Calculated properties

## Hf2ZrTiO8 (space group Cmm2)
HSE06 hybrid DFT results
calculated band gap: 4.3 eV